Calculated properties

With DFT-r2SCAN, we obtain for CrCo2(001) (space group No. 63) (thickness t = 5.9 Å) (remark: doubtful) a net magnetic moment μ of 1.51 Bohr magnetons per atom.

Calculations on Ti2RuFe2IrGa2 (space group No. 115) with DFT-r2SCAN yield a net magnetic moment μ of 0.09 Bohr magnetons per atom.

Calculations on MgCrF6 (space group P312) with DFT-HSE06 yield a net magnetic moment μ of 0.25 Bohr magnetons per atom.

With SOGGA, we obtain for Co2Ni3Cu(0001) (space group No. 164) (thickness t = 18.2 Å) a net magnetic moment μ of 0.85 Bohr magnetons per atom.

Calculations on La4Co3NiO10 (space group No. 2) with DFT-HSE06 yield a net magnetic moment μ of 0.39 Bohr magnetons per atom.

Calculations on Ni8N (space group No. 225) with DFT-r2SCAN yield a net magnetic moment μ of 0.41 Bohr magnetons per atom.

With AK13, we obtain for ScInGaCrO6 (space group No. 146) a net magnetic moment μ of 0.30 Bohr magnetons per atom.

With DFT-PBEsol, we obtain for Cs2VCl4Br2(100) (space group No. 139) (thickness t = 11.0 Å) a net magnetic moment μ of 0.11 Bohr magnetons per atom.

Calculations on CePdSb(11-20) (space group No. 194) (thickness t = 6.8 Å) with DFT-PBEsol yield a net magnetic moment μ of 0.33 Bohr magnetons per atom.

With WC, we obtain for LaCu2F6(110) (space group No. 12) (thickness t = 11.1 Å) a net magnetic moment μ of 0.11 Bohr magnetons per atom.

With DFT-PBEsol, we obtain for the (110) surface of In2V2O7 (space group C2/m) (10.3 Å film) a net magnetic moment μ of 0.00 Bohr magnetons per atom.

With DFT-PBEsol, we obtain for DyPtSb (space group No. 216) a net magnetic moment μ of 1.63 Bohr magnetons per atom.

With DFT-PBEsol, we obtain for a slab model of the (100) surface of RuCoNiAl (thickness ≈ 7 Å, Ir substituted for the outermost Al) a net magnetic moment μ of 0.63 Bohr magnetons per atom.

Calculations on V2MnPd8 (space group No. 12) with r2SCAN+rVV10 yield a net magnetic moment μ of 0.74 Bohr magnetons per atom.

Calculations on FePd6Au5 (space group No. 65) with DFT-PBEsol yield a net magnetic moment μ of 0.37 Bohr magnetons per atom.

With DFT-r2SCAN, we obtain for BaCoGe (space group No. 129) a net magnetic moment μ of 0.11 Bohr magnetons per atom.

Calculations on CoCu2 (space group P2/m) with DFT-HSE06 yield a net magnetic moment μ of 0.70 Bohr magnetons per atom.

Calculations on the (11-20) surface of FeIr2 (space group P-3m1) (6.7 Å film) with vdW-DF-cx yield a net magnetic moment μ of 0.93 Bohr magnetons per atom.

With DFT-r2SCAN, we obtain for Sc5FeZn4(110) (space group No. 123) (thickness t = 6.8 Å) a net magnetic moment μ of 0.00 Bohr magnetons per atom.

Calculations on MnRhAs(11-20) (space group No. 186) (thickness t = 8.1 Å) with DFT-r2SCAN yield a net magnetic moment μ of 1.32 Bohr magnetons per atom.

With DFT-r2SCAN, we obtain for FeSN (space group No. 31) a net magnetic moment μ of 0.30 Bohr magnetons per atom.

With HSE12s, we obtain for the (110) surface of MnFe3Ni2 (space group P4mm) (6.0 Å film) a net magnetic moment μ of 2.62 Bohr magnetons per atom.

With DFT-PBEsol, we obtain for Sn2MnTe4 (space group C2/m) a net magnetic moment μ of 0.51 Bohr magnetons per atom.

Calculations on MnNi3(0001) (space group No. 194) (thickness t = 6.1 Å) with AM05 yield a net magnetic moment μ of 1.30 Bohr magnetons per atom.